[HSE06 hybrid DFT] UCa2Na2S6 [C2/m]: calculated band gap = 2.42 eV
[r2SCAN meta-GGA] SrAuZn2Si [I4mm]: plasma frequency = 5.54 eV, rms Fermi velocity = 8.99 ×10⁵ m/s, resistivity times mean free path = 14.9 ×10⁻¹⁶ Ω m², lowest plasma frequency = 4.90 eV, highest plasma frequency = 6.62 eV, resistivity times mean free path along best axis = 12.2 ×10⁻¹⁶ Ω m²
[r2SCAN meta-GGA] BC8 Si: bulk modulus = 92 GPa; vs experimental value: bulk modulus = 117 GPa (Si-III (bc8), pressure derivative fixed at 5, compression)
[r2SCAN+U] Cd2CoNpO6 [P21/c]: electron mass (at 20° from a) = 5.2 m_e, electron mass (at 20° from the normal to the ab plane) = 7.9 m_e, electron mass (along b) = 16 m_e
[r2SCAN+rVV10] CaP15 [P-1]: plasma frequency = 1.24 eV, rms Fermi velocity = 1.93 ×10⁵ m/s, resistivity times mean free path = 70.4 ×10⁻¹⁶ Ω m², lowest plasma frequency = 0.88 eV, highest plasma frequency = 1.62 eV, resistivity times mean free path along best axis = 47.5 ×10⁻¹⁶ Ω m²
[r2SCAN meta-GGA] Ca3In2Si4 [C2/m]: unscreened plasma energy of free electrons = 2.12 eV, least unscreened plasma energy over polarisations = 1.19 eV, lowest plasmon = 13.22 eV, sunlight absorbed by an opaque piece = 50 %, daylight through a 10 nm film = 22 %, width of hyperbolic range = 0.00 eV
[r2SCAN+U] Co5O8 [C2]: calculated least direct gap = 1.38 eV
[r2SCAN+rVV10] CsCaSmCl6 [P-31c]: energy of formation = -2.66 eV/atom